Simulation summary

Within rev-vdW-DF2, Ti2CTeSe (Cmcm) is found to have a ΔH_mix relative to Ti2CTe2 (I4/mmm) and Ti2CSe2 (I4/mmm) of 4.998 meV/atom.